Formula & Symmetry & Functional & Energy of mixing from TlScO2 and InScO2 in the Ima2 structure [meV/atom] \\
\hline
monoclinic TlInSc2O4 & Cm & PBEsol & -5.122 \\